DFT results

TiSe2 in R-3m, at 4 GPa
functional: rev-vdW-DF2
DOS within ~0.2 eV of E_F: 0.356 states/eV per atom
mean magnitude of the group velocity on the Fermi surface: 4.380 10⁵ m/s

S in P4_12_12, at 4 GPa
functional: r²SCAN+D3(BJ)
remark: doubtful
DOS within ~0.2 eV of E_F: 0.438 states/eV per atom

ZrAu3S4 in P-43m
functional: hybrid DFT (HSE06)
DOS within ~0.2 eV of E_F: 0.713 states/eV per atom

Sr4Al5Sn in Amm2, on the lattice of Sr4Al5Ga
functional: hybrid DFT (HSE06)
DOS within ~0.2 eV of E_F: 0.323 states/eV per atom

WNi7 in Fm-3m
functional: OFR2
DOS within ~0.2 eV of E_F: 0.980 states/eV per atom
DOS spin polarization near E_F: -36.23 %
maximum spin magnetic moment on a single atom: 0.761 μ_B

Sc2Co2Zn in Immm
functional: DFT (LDA)
DOS within ~0.2 eV of E_F: 0.741 states/eV per atom

Ni2Al3 in I4/mmm, +1.2% uniaxial strain along [100]
functional: DFT (r2SCAN)
DOS within ~0.2 eV of E_F: 0.248 states/eV per atom
strain energy: 0.416 meV/atom
applied uniaxial stress (σ > 0 for tension): 0.830 GPa

NiAs-type AlAs in P63/mmc, -1% biaxial strain in the (0001) plane
functional: mBEEF
DOS within ~0.2 eV of E_F: 0.152 states/eV per atom
mean magnitude of the group velocity on the Fermi surface: 7.353 10⁵ m/s
strain energy: 2.525 meV/atom
avg. in-plane stress (+ = tension): -2.086 GPa

RhCoNi2Al4 in Amm2
functional: DFT (r2SCAN)
DOS within ~0.2 eV of E_F: 0.403 states/eV per atom
DOS spin polarization near E_F: -0.47 %
maximum spin magnetic moment on a single atom: 0.959 μ_B

LaZrN2 in R-3m
functional: DFT (r2SCAN)
DOS within ~0.2 eV of E_F: 0.265 states/eV per atom
mean magnitude of the group velocity on the Fermi surface: 7.433 10⁵ m/s

CoPt in P4/nmm
functional: hybrid DFT (HSE06)
DOS within ~0.2 eV of E_F: 0.463 states/eV per atom
DOS spin polarization near E_F: -51.40 %
maximum spin magnetic moment on a single atom: 2.263 μ_B
experiment: CoPt (CuAuI type, P4/mmm): ordered moment = 1.6 μB (for Co, ordered)

Ta3B2 in P4/mbm, +1% uniaxial strain along [100]
functional: r²SCAN+rVV10
DOS within ~0.2 eV of E_F: 0.243 states/eV per atom

W2Pd3Pt3 in C222
functional: HISS
DOS within ~0.2 eV of E_F: 0.420 states/eV per atom

Ti4RuAu in P4/mmm
functional: rMS-RPBEl
DOS within ~0.2 eV of E_F: 0.556 states/eV per atom

Ti3MoRu3Co in P4mm
functional: PBEsol+SOC
DOS within ~0.2 eV of E_F: 0.624 states/eV per atom
maximum spin magnetic moment on a single atom: 1.221 μ_B
largest orbital moment magnitude on any atom: 0.055 μ_B

Pt3Ni in P4/mmm
functional: MS-B86bl
DOS within ~0.2 eV of E_F: 0.953 states/eV per atom
mean magnitude of the group velocity on the Fermi surface: 4.378 10⁵ m/s
DOS spin polarization near E_F: -5.90 %
maximum spin magnetic moment on a single atom: 1.029 μ_B